DFT results

Calculations on Mg2HfO4 in P4122, #91 (non-spin-polarized) with DFT (r2SCAN) yield a density ρ of 5.91 g/cm3 and a cohesive energy of 6.30 eV/atom. Calculations on Ni2Ge3O6(CO3)2 in C2/m, #12 with r²SCAN+U yield a density ρ of 4.58 g/cm3 and an energy relative to competing phases of 177 meV atom⁻¹.